DFT results

trigonal sodium barium lanthanum iodide (NaBaLaI6) [P3, trigonal] by MACE-MPA-0 (machine-learned potential) -> enthalpy of formation -1.7 eV atom⁻¹